Calculated properties

We ran r2SCAN meta-GGA on Hf-substituted InGaZnO4 (R3m, 11.1% of the Ga sublattice, 1.4×10²¹ cm⁻³) (gallium and zinc occupying different crystal layers, neutral dopant superlattice, r2SCAN cell parameters of the undoped host, SOC excluded) (remark: the same calculation in HSE06 missed its lab check) and found that its calculated change in the band gap (undoped host with as many electrons in jellium) is -0.002 eV, its rise of the absorption edge (undoped host with as many electrons in jellium) is 1.355 eV, its optical effective mass (undoped host with as many electrons in jellium) is 0.465 m_e and its unscreened plasma energy (undoped host with as many electrons in jellium) is 2.01 eV. When 1.5×10²¹ cm⁻³ Sb-doped Si3Ge (P-4m2 host, Ge-site dopant fraction 12.5%) (atomically ordered alloy, neutral dopants on a regular lattice, r2SCAN cell of the dopant-free crystal, SOC off) is calculated with LAK on r2SCAN geometries (remark: the same calculation in HSE06 missed its lab check), the calculated change in the band gap (undoped host with as many electrons in jellium) is 0.001 eV. When the F-43m SiGe host with aluminum incorporated at 1.56% of the silicon lattice positions (3.7×10²⁰ cm⁻³) (atomically ordered alloy, neutral dopants on a regular lattice, r2SCAN cell of the dopant-free crystal, SOC off) is calculated with r2SCAN meta-GGA (remark: the same calculation in HSE06 missed its lab check), the calculated change in the band gap (undoped host with as many holes in jellium) is 0.008 eV, the optical effective mass (undoped host with as many holes in jellium) is 0.299 m_e and the unscreened plasma energy (undoped host with as many holes in jellium) is 1.30 eV. When the 4H polytype of SiC (P6₃mc) with antimony substituted for 2.08% of its carbon atoms (1.0×10²¹ dopants per cm³) (periodic supercell, dopant charge state q = 0, h site next to 4 Si, undoped r2SCAN cell parameters, site point group 3m, SOC not included) is calculated with TASK on r2SCAN geometries (remark: the same calculation in HSE06 missed its lab check; another form is close in energy, and other methods may prefer it), the calculated change in the band gap (undoped host with as many electrons in jellium) is -0.026 eV, the optical effective mass (undoped host with as many electrons in jellium) is 0.417 m_e and the unscreened plasma energy (undoped host with as many electrons in jellium) is 1.83 eV. When 4H-SiC (P63mc) with B on 1.56% of the Si sites (7.6×10²⁰ cm⁻³) (periodic array of neutral dopants, site beside 4 C (hexagonal), at the undoped r2SCAN lattice, site symmetry 3m, no spin-orbit coupling) is calculated with LAK on r2SCAN geometries (remark: the same calculation in HSE06 missed its lab check; another form is close in energy, and other methods may prefer it), the calculated change in the band gap (undoped host with as many holes in jellium) is 0.020 eV, the optical effective mass (undoped host with as many holes in jellium) is 1.09 m_e and the unscreened plasma energy (undoped host with as many holes in jellium) is 0.977 eV. We ran r2SCAN meta-GGA on 7.6×10²⁰ cm⁻³ As-doped SiC (polytype 3C, F-43m, C-site dopant fraction 1.56%) (periodic charge-neutral doping, pristine r2SCAN lattice constants, SOC not included) (remark: the same calculation in HSE06 missed its lab check) and found that its calculated change in the band gap (undoped host with as many electrons in jellium) is -0.006 eV, its optical effective mass (undoped host with as many electrons in jellium) is 0.343 m_e and its unscreened plasma energy (undoped host with as many electrons in jellium) is 1.74 eV. We ran HSE06 on r2SCAN geometries on the F-43m InP host with sulfur incorporated at 3.12% of the phosphorus lattice positions (6.1×10²⁰ cm⁻³) (periodic doping, neutral charge state, lattice vectors held at pristine r2SCAN+rVV10 values, SOC off) (remark: this method missed its lab check) and found that its calculated change in the band gap (undoped host with as many electrons in jellium) is -0.034 eV. When B-doped 3C-SiC (F-43m) with 6.25% of the Si sites substituted (3.0×10²¹ cm⁻³) (periodic charge-neutral doping, pristine r2SCAN lattice constants, SOC not included) is calculated with LAK on r2SCAN geometries (remark: the same calculation in HSE06 missed its lab check), the calculated change in the band gap (undoped host with as many holes in jellium) is 0.082 eV, the optical effective mass (undoped host with as many holes in jellium) is 0.742 m_e and the unscreened plasma energy (undoped host with as many holes in jellium) is 2.37 eV. We ran TASK on r2SCAN geometries on La-substituted InGaZnO4 (R3m, 25% of the Zn sublattice, 3.1×10²¹ cm⁻³) (gallium and zinc occupying different crystal layers, neutral dopant superlattice, r2SCAN cell parameters of the undoped host, SOC excluded) (remark: the same calculation in HSE06 missed its lab check) and found that its calculated change in the band gap (undoped host with as many electrons in jellium) is -0.074 eV, its rise of the absorption edge (undoped host with as many electrons in jellium) is 1.866 eV, its optical effective mass (undoped host with as many electrons in jellium) is 0.649 m_e and its unscreened plasma energy (undoped host with as many electrons in jellium) is 2.55 eV. When As-substituted 2H-MoSe2 (P63/mmc, 6.25% of the Se sublattice, 2.0×10²¹ dopants/cm³) (neutral dopants periodically arranged in the layered bulk, cell fixed to the undoped r2SCAN+rVV10 one, spin-orbit interaction omitted) is calculated with TASK on r2SCAN+rVV10 geometries (remark: the same calculation in HSE06 missed its lab check), the calculated change in the band gap (undoped host with as many holes in jellium) is 0.012 eV. When Ga-doped SiGe (F-43m, 6.25% of Ge sites substituted, 1.5×10²¹ cm⁻³) (atomically ordered alloy, neutral dopants on a regular lattice, r2SCAN cell of the dopant-free crystal, SOC off) is calculated with TASK on r2SCAN geometries (remark: the same calculation in HSE06 missed its lab check), the calculated change in the band gap (undoped host with as many holes in jellium) is 0.035 eV, the optical effective mass (undoped host with as many holes in jellium) is 0.322 m_e and the unscreened plasma energy (undoped host with as many holes in jellium) is 2.50 eV. We ran TASK on r2SCAN geometries on 3C-SiC (F-43m) with Bi on 1.56% of the C sites (7.6×10²⁰ cm⁻³) (periodic array of neutral dopants, at the undoped r2SCAN lattice, no spin-orbit coupling) (remark: the same calculation in HSE06 missed its lab check) and found that its calculated change in the band gap (undoped host with as many electrons in jellium) is -0.023 eV, its optical effective mass (undoped host with as many electrons in jellium) is 0.321 m_e and its unscreened plasma energy (undoped host with as many electrons in jellium) is 1.80 eV. When N-doped 3C-SiC (F-43m) with 6.25% of the C sites substituted (3.0×10²¹ cm⁻³) (periodic charge-neutral doping, pristine r2SCAN lattice constants, SOC not included) is calculated with TASK on r2SCAN geometries (remark: the same calculation in HSE06 missed its lab check), the calculated change in the band gap (undoped host with as many electrons in jellium) is -0.087 eV, the optical effective mass (undoped host with as many electrons in jellium) is 0.382 m_e and the unscreened plasma energy (undoped host with as many electrons in jellium) is 3.30 eV. When tantalum-doped 2H-WS2 (P63/mmc) at a doping level of 5.7×10²⁰ atoms/cm³ (3.12% W-site substitution) (neutral dopants periodically arranged in the layered bulk, cell fixed to the undoped r2SCAN+rVV10 one, spin-orbit interaction omitted) is calculated with r2SCAN on r2SCAN+rVV10 geometries (remark: the same calculation in HSE06 missed its lab check), the calculated change in the band gap (undoped host with as many holes in jellium) is 0.007 eV, the optical effective mass (undoped host with as many holes in jellium) is 0.767 m_e and the unscreened plasma energy (undoped host with as many holes in jellium) is 1.02 eV. We ran TASK on r2SCAN geometries on the 4H polytype of SiC (P6₃mc) in which nitrogen occupies 0.781% of the carbon sites (3.8×10²⁰ dopants per cm³) (periodic supercell, dopant charge state q = 0, h site next to 4 Si, undoped r2SCAN cell parameters, site point group 3m, SOC not included) (remark: the same calculation in HSE06 missed its lab check; another form is close in energy, and other methods may prefer it) and found that its calculated change in the band gap (undoped host with as many electrons in jellium) is -0.010 eV, its optical effective mass (undoped host with as many electrons in jellium) is 0.390 m_e and its unscreened plasma energy (undoped host with as many electrons in jellium) is 1.16 eV. When vanadium-doped 2H-MoSe2 (P63/mmc) at a doping level of 3.2×10²⁰ atoms/cm³ (2% Mo-site substitution) (neutral dopants periodically arranged in the layered bulk, cell fixed to the undoped r2SCAN+rVV10 one, spin-orbit interaction omitted) is calculated with r2SCAN on r2SCAN+rVV10 geometries (remark: the same calculation in HSE06 missed its lab check), the calculated change in the band gap (undoped host with as many holes in jellium) is 0.004 eV, the optical effective mass (undoped host with as many holes in jellium) is 0.963 m_e and the unscreened plasma energy (undoped host with as many holes in jellium) is 0.680 eV. We ran HSE06 on r2SCAN geometries on the F-43m InP host with silicon incorporated at 3.7% of the phosphorus lattice positions (7.3×10²⁰ cm⁻³) (periodic doping, neutral charge state, lattice vectors held at pristine r2SCAN+rVV10 values, SOC off) (remark: this method missed its lab check) and found that its calculated change in the band gap (undoped host with as many holes in jellium) is -0.012 eV, its rise of the absorption edge (undoped host with as many holes in jellium) is 0.377 eV, its optical effective mass (undoped host with as many holes in jellium) is 0.496 m_e and its unscreened plasma energy (undoped host with as many holes in jellium) is 1.42 eV. We ran LAK on r2SCAN geometries on 4H-SiC (P63mc) with B on 0.781% of the Si sites (3.8×10²⁰ cm⁻³) (periodic array of neutral dopants, site beside 4 C (hexagonal), at the undoped r2SCAN lattice, site symmetry 3m, no spin-orbit coupling) (remark: the same calculation in HSE06 missed its lab check; another form is close in energy, and other methods may prefer it) and found that its calculated change in the band gap (undoped host with as many holes in jellium) is 0.010 eV, its optical effective mass (undoped host with as many holes in jellium) is 1.17 m_e and its unscreened plasma energy (undoped host with as many holes in jellium) is 0.666 eV. When Si3Ge (P-4m2) with Bi on 12.5% of the Ge sites (1.5×10²¹ cm⁻³) (ordered alloy, periodic array of neutral dopants, at the undoped r2SCAN lattice, no spin-orbit coupling) is calculated with HSE06 on r2SCAN geometries (remark: this method missed its lab check), the calculated change in the band gap (undoped host with as many electrons in jellium) is -0.058 eV. When the F-43m InAs host with germanium incorporated at 3.12% of the indium lattice positions (5.6×10²⁰ cm⁻³) (periodic doping, neutral charge state, lattice vectors held at pristine r2SCAN+rVV10 values, SOC off) is calculated with r2SCAN meta-GGA (remark: the same calculation in HSE06 missed its lab check), the calculated change in the band gap (undoped host with as many electrons in jellium) is -0.008 eV. When β-Ga2O3 (C2/m) containing Si_Ga defects at 9.5×10²⁰ cm⁻³ (2.5% of all Ga sites) (neutral dopant in a periodic supercell, site coordinated by 4 O, undoped r2SCAN lattice parameters, without SOC) is calculated with TASK on r2SCAN geometries (remark: the same calculation in HSE06 missed its lab check), the calculated change in the band gap (undoped host with as many electrons in jellium) is -0.034 eV, the rise of the absorption edge (undoped host with as many electrons in jellium) is 0.953 eV, the optical effective mass (undoped host with as many electrons in jellium) is 0.437 m_e and the unscreened plasma energy (undoped host with as many electrons in jellium) is 1.73 eV. We ran r2SCAN meta-GGA on Zn-site-doped ZnO (P63mc, [Hf]/([Hf]+[Zn]) = 2.78%, N_Hf = 1.2×10²¹ cm⁻³) (periodic charge-neutral doping, pristine r2SCAN lattice constants, SOC not included) (remark: the same calculation in HSE06 missed its lab check) and found that its calculated change in the band gap (undoped host with as many electrons in jellium) is -0.050 eV, its rise of the absorption edge (undoped host with as many electrons in jellium) is 1.854 eV, its optical effective mass (undoped host with as many electrons in jellium) is 0.565 m_e and its unscreened plasma energy (undoped host with as many electrons in jellium) is 2.40 eV. When Nb-substituted 2H-WSe2 (P63/mmc, 12.5% of the W sublattice, 2.0×10²¹ dopants/cm³) (neutral dopants periodically arranged in the layered bulk, cell fixed to the undoped r2SCAN+rVV10 one, spin-orbit interaction omitted) is calculated with LAK on r2SCAN+rVV10 geometries (remark: the same calculation in HSE06 missed its lab check), the calculated change in the band gap (undoped host with as many holes in jellium) is 0.001 eV. When the F-43m SiGe host with antimony incorporated at 3.12% of the germanium lattice positions (7.3×10²⁰ cm⁻³) (atomically ordered alloy, neutral dopants on a regular lattice, r2SCAN cell of the dopant-free crystal, SOC off) is calculated with LAK on r2SCAN geometries (remark: the same calculation in HSE06 missed its lab check), the calculated change in the band gap (undoped host with as many electrons in jellium) is -0.003 eV, the optical effective mass (undoped host with as many electrons in jellium) is 0.376 m_e and the unscreened plasma energy (undoped host with as many electrons in jellium) is 1.64 eV.